DFT results

[LDA] Ta5CoRu5Pt [Imm2]: density of states within about 0.4 eV of the Fermi level = 0.787 states/eV per atom
[r2SCAN] MgMnCu4Zn2 [P4/mmm], -1.5% equibiaxial strain in (100): density of states within about 0.4 eV of the Fermi level = 0.303 states/eV per atom, largest spin moment on one atom = 3.905 μB
[r2SCAN] Mo4Rh8Co3Ni [Cm], (010) biaxial strain, ε_∥ = +2%, ε_⊥ = 0: density of states within about 0.4 eV of the Fermi level = 0.736 states/eV per atom, spin polarisation near the Fermi level = -2.07 %, largest spin moment on one atom = 1.772 μB
[LDA] Ge5Si8C [R3m]: density of states within about 0.4 eV of the Fermi level = 0.073 states/eV per atom
[r2SCAN] IrRh5Al8 [P2/m], -0.75% equibiaxial strain in (001): density of states within about 0.4 eV of the Fermi level = 0.399 states/eV per atom, energy relative to the unstrained cell = 1.672 meV/atom, mean in-plane stress, positive in tension = -2.379 GPa
[vdW-DF3-opt1] Ta2WZrSe8 [P-6m2]: density of states within about 0.4 eV of the Fermi level = 0.463 states/eV per atom
[PBEsol] PdSn3 [Cmce], +0.5% equibiaxial strain in (001): density of states within about 0.4 eV of the Fermi level = 0.370 states/eV per atom, energy relative to the unstrained cell = 0.349 meV/atom, mean in-plane stress, positive in tension = 0.666 GPa
[r2SCAN] ordered Ba0.5Sr0.5AgAs0.5Sb0.5 [Imm2]: density of states within about 0.4 eV of the Fermi level = 0.051 states/eV per atom
[v2-sregTM] MoNi9As2 [P4/mmm], on the lattice of MoNi9Sb2: density of states within about 0.4 eV of the Fermi level = 1.042 states/eV per atom, spin polarisation near the Fermi level = -6.71 %, largest spin moment on one atom = 0.461 μB
[r²SCAN+D3(BJ)-ATM] Hf3NbO8 [Cmmm] (remark: doubtful: a missing or small moment may come from starting with too little spin, or none): density of states within about 0.4 eV of the Fermi level = 0.410 states/eV per atom
[rev-vdW-DF2] TaMo3Se8 [P-6m2]: density of states within about 0.4 eV of the Fermi level = 0.223 states/eV per atom
[SOGGA11] ordered Zr0.5Ti0.5Ir2Cu [P4/mmm], +2% equibiaxial strain in (100): density of states within about 0.4 eV of the Fermi level = 0.741 states/eV per atom